Task: estimate the r²SCAN+rVV10 result for a (100)-oriented surface of Ca6ZnAl (space group I4/mmm) (13.2 Å slab).
Answer: WF 3.02 eV

Q: What does r2SCAN meta-GGA give for a (110)-oriented surface of HfRhCoGa (space group F-43m) (8.6 Å slab) (remark: doubtful)?
A: The WF is 4.16 eV.

Task: estimate the SCAN+rVV10 result for a (010)-oriented surface of TaNb2 (space group Cmmm) (6.9 Å slab).
Answer: WF 4.82 eV

Q: What does DFT (PBEsol) give for a (110)-oriented surface of MgLa3Pt2AuIn2 (space group Amm2) (8.0 Å slab)?
A: The WF is 3.19 eV.

Q: What does DFT (PBEsol) give for a (11-20)-oriented surface of YSc2Pd4Zn (space group R-3m) (11.4 Å slab)?
A: The WF is 3.64 eV.

Task: estimate the HSE06 hybrid DFT result for a (11-20)-oriented surface of TiCoSi4 (space group R-3m) (3.6 Å slab).
Answer: WF 4.63 eV

Task: estimate the vdW-DF2 result for a (110) film of TiTe4 (thickness of about 14 Å, with substitution of the outermost Te by Se).
Answer: WF 4.96 eV

Q: What does MGGAC give for a (100)-oriented surface of CaPdPtGe2 (space group I-4m2) (4.3 Å slab)?
A: The WF is 4.06 eV.

Task: estimate the HSE06 hybrid DFT result for a (11-20)-oriented surface of WRuNiSi3 (space group R3m) (5.8 Å slab) (remark: doubtful: this k-mesh is coarse for a metal).
Answer: WF 4.63 eV

Q: What does DFT (PBEsol) give for a (11-20)-oriented surface of TaW2MoP4 (space group P-6m2) (6.5 Å slab)?
A: The WF is 4.56 eV.

Q: What does r2SCAN meta-GGA give for a (010)-oriented surface of YNiAl3 (space group Pnma) (8.0 Å slab)?
A: The WF is 4.09 eV.

Q: What does DFT-LDA give for a (0001)-oriented surface of TiZn3 (space group P63/mmc) (8.5 Å slab)?
A: The WF is 4.28 eV.